diamond-cubic Ge (Fd-3m), C on Ge's site next to a vacancy of Ge, at the measured lattice, charge -3, spin 1/2, about Cs symmetry, nucleus: Ge with 4 Ge at 2.45 to 2.46 Å, 5.81 Å from the atom with the most spin
functional: PBEsol on HSE06 geometries
remark: the isotropic part lacks core polarization
isotropic ⁷³Ge hyperfine constant: -2.81 MHz
anisotropic ⁷³Ge hyperfine coupling constant b (A∥ = a + 2b): -0.57 MHz

alpha-quartz GeO2 (P3121), (Al_Ge–H_i) defect complex, charge +1, spin 1/2, about C1 symmetry, nucleus: Ge with 4 O at 1.73 to 1.75 Å, 4.02 Å from the atom with the most spin
functional: DD-PBE0 on HSE06 geometries
remark: HSE06, which gave the structure, may spread the hole too far; the isotropic part lacks core polarization
isotropic ⁷³Ge hyperfine constant: 2.28 MHz
anisotropic ⁷³Ge hyperfine coupling constant b (A∥ = a + 2b): -0.13 MHz

zinc-blende Si0.5Ge0.5, Co_i defect, an ordered alloy, charge 0, spin 3/2, about Td symmetry, nucleus: Ge with 4 Si at 2.40 to 2.43 Å and 1 Co at 2.80 Å, 2.8 Å from the atom with the most spin, mean of 6 alike
functional: r²SCAN on HSE06 geometries
remark: the isotropic part lacks core polarization
isotropic ⁷³Ge hyperfine constant: -6.59 MHz
anisotropic ⁷³Ge hyperfine coupling constant b (A∥ = a + 2b): 0.17 MHz